Computed values

We ran Stillinger-Weber (force field) on ordered CdS0.5Se0.5 (Cm) (-0.5% biaxial strain in the (100) plane) and found that its energy relative to the unstrained cell is 0.463 meV/atom and its mean in-plane stress, positive in tension is -0.575 GPa. When Ti3VO8 (Cmmm) (+1.2% biaxial strain in the (001) plane) is calculated with MACE-MPA-0 (machine-learned potential), the energy relative to the unstrained cell is 2.640 meV/atom and the mean in-plane stress, positive in tension is 3.292 GPa. When GeHf2O6 (C222) (+2% biaxial strain in the (100) plane) is calculated with CHGNet 0.3.0 (machine-learned potential), the energy relative to the unstrained cell is 2.602 meV/atom and the mean in-plane stress, positive in tension is 0.942 GPa. When ordered Sr0.5Ca0.5TiO3 (P4mm) (+1.2% biaxial strain in the (001) plane) is calculated with GGA-PBEsol, the energy relative to the unstrained cell is 3.242 meV/atom and the mean in-plane stress, positive in tension is 3.852 GPa.